Simulation summary

When a Si dangling bond (backed by three C) near the interface of SiO2 on the polar faces of 4H-SiC (0.8 Å into the 4H-SiC from interface 1, the Si face, (0001), of 4H-SiC against SiO2, total charge +1, reaction: Si-H + H on an anion → bare Si + H2) is calculated with HISS (remark: one path at one site in one model; the H2 is bound to the site; the same calculation in HSE06 missed its lab check), the Ea,fwd is 1.05 eV, the Ea,rev is 0.41 eV and the ΔE_rxn is 0.65 eV.